According to B3LYP-D4/C-PCM with 12 explicit outer waters, [Mn(C6H4O2)(OH)(H2O)3]⁻(aq) (octahedral, sextet, ligand bound by 2 phenolic O; ligand, in any protonation state: catecholate) has a mean interatomic distance from Mn to the ligand's phenolic O of 2.170 Å, a mean Mn–O(hydroxo) distance of 2.108 Å, a mean Mn–O(H2O) bond length of 2.326 Å, a number of H-bonds donated to outer-shell waters of 6 and a total number of HBs accepted from the outer solvating waters of 9.